{"formula": "Cu3P", "sg": "P63cm", "xc": "optB88-vdW", "density of states within about 0.4 eV of the Fermi level [states/eV per atom]": 0.153}
{"formula": "Ca2CuO3", "sg": "Immm", "case": "S_O defect (next to 2 Cu), site fraction 1/15", "xc": "r²SCAN", "density of states within about 0.4 eV of the Fermi level [states/eV per atom]": 0.129}
{"formula": "Cu8Ge(100) surface", "sg": "I4/mmm", "case": "15.3 Å thick", "xc": "HSE12s", "density of states within about 0.2 eV of the Fermi level [states/eV per atom]": 0.210}
{"formula": "FeBi2HfO6(010) surface", "sg": "P2_1/c", "case": "12.0 Å thick", "xc": "HSE", "calculated band gap [eV]": 2.6}